Calculated properties

r2SCAN gives a neutral Rh-site vacancy (VRh) in Ga4Rh2Mg (#136) (28-atom host supercell) a N(E) within ~0.4 eV of EF of 0.352 states/eV per atom.
PBEsol predicts that the (110) surface of MoRu2Al (P4/mmm) (8.4 Å film) has an E_vac − EF of 4.9 eV.
r2SCAN predicts that ScKTe4 (#125) has a heat of formation of -1.0 eV/atom.
r2SCAN+SOC gives Lu at the La position (LuLa) in Al6Zn3La2 (#157) (on 1 of 6 sublattice sites) a N(E) within ~0.4 eV of EF of 0.261 states/eV per atom.
HSE06 predicts that a neutral Pb-on-Bi antisite (PbBi) (site 2 of 3) in TiFe3Bi3PbO12 (#1) (40-atom host supercell) (remark: not the ground state) has a calculated maximum gap around the Fermi energy of 1.159 eV, a calculated gap between the highest occupied and lowest unoccupied levels of 0.985 eV, a M_tot per cell of 29 μ_B and a max. atomic spin moment ms of 3.990 μ_B.
r2SCAN gives Ga5Co2Hf(100) surface (#139) (7.8 Å thick film) an average nearest-neighbour interatomic distance of 2.488 Å, a film thickness t from the outermost nuclear positions of 6.202 Å and a closest atom–atom distance of 2.363 Å.
HSE06 predicts that GaIn4As3Sb2(11-20) surface (#160) (4.4 Å thick film) has a calculated minimum direct energy gap of 2.163 eV.
SG4 predicts that Ir at the Y position (IrY) in Y2C3N6 (#2) (on 1 of 6 sublattice sites) has an energy of substitution of 8.3 eV.
mBEEF predicts that Sr3SeTe2(001) surface (#71) (20.6 Å thick film) has a conduction band minimum below the vacuum level of 2.6 eV.
PBEsol+DMFT gives a (100)-oriented slab of Ni4Pt2Co (about 8 Å thick, orientation given in the ordered crystal's axes, with iron in place of the outermost platinum) a largest screened d-shell local moment in the paramagnetic phase of 2.796 μ_B and a maximum short-time (τ = 0) d-shell moment of 2.926 μ_B.
r2SCAN gives Au at the Ga position (AuGa) (4-fold site) in Al4Ga3ZnSr2 (#115) (on 1 of 12 sublattice sites) an energy of substitution of -0.7 eV.
MS0 predicts that a neutral Ti-on-Ge antisite (Ti_{Ge}) in VTi2Ge2 (#127) (30-atom supercell, referenced to the pure elements) (remark: doubtful: it includes the strain energy of another functional's geometry) has a defect formation energy of 3.1 eV.
HSE06 gives Cu2Ge3O8(100) surface (#12) (9.6 Å thick film) (remark: not the ground state) an average nearest-neighbour interatomic distance of 1.869 Å, a film thickness t from the outermost nuclear positions of 7.686 Å and a closest atom–atom distance of 1.824 Å.
r2SCAN+D3(BJ) predicts that Al2NbHf3(11-20) surface (#164) (9.5 Å thick film) has a specific surface energy of 2.3 J/m^2.
r2SCAN predicts that an ultrathin sheet of Ga3InTe2Se2 (#8) (2 monolayers) (remark: doubtful) has an E_vac − E_VBM of 5.5 eV.
LDA predicts that the (001) surface of Mn2Ge (I4/mmm) (6.1 Å film) has an E_vac − EF of 4.6 eV.
PET-MAD-S 1.6+D3(BJ) (machine-learned potential) gives In2ScYN4 (#99) a heat of formation of -1.1 eV/atom.
HSE06 predicts that the (100) surface of Fe13Si2 (C2/m) (11.3 Å film) (remark: doubtful) has an E_vac − EF of 4.3 eV.
LDA predicts that O at the P position (OP) (site 3 of 3) in Al7N4P3 (#8) (on 1 of 6 sublattice sites) (remark: doubtful: it includes the strain energy of another functional's geometry) has an energy of substitution of -3.8 eV.
MACE-MPA-0 (machine-learned potential) predicts that TiRuTaVO8 (Imm2) (remark: doubtful: the cell and its end members may not have kept one structure) has an excess enthalpy over a mechanical mixture of Imm2 Ti2TaVO8 and Imm2 Ru2TaVO8 of 22.55 meV atom⁻¹.
MACE-MPA-0+D3(BJ) (machine-learned potential) predicts that neutral Cu at an interstitial site (Cu_{i}) in IrAgCs2Cl6 (#225) (30-atom supercell, referenced to the pure elements) has a defect formation energy of 1.2 eV.
HSE12s gives the (110) surface of MgZrIrIn (F-43m) (4.6 Å film) (remark: doubtful: the k-mesh, or the interpolation on it, may be too coarse) an E_vac − EF of 3.9 eV.
SevenNet-l3i5 (machine-learned potential) gives Sr2SiO4 (P21/m) (remark: without LO-TO splitting) a highest optical phonon frequency at Γ of 876 cm^-1.
PBEsol gives HgCd2Se2Te (#44) (remark: without LO-TO splitting) a highest optical phonon frequency at Γ of 177 cm^-1.